crystal & symmetry & method & mass that the first step gives off as Te [%] \\
\hline
CaGeTe$_{2}$ & No. 6 & r2SCAN+rVV10 & 34.7 \\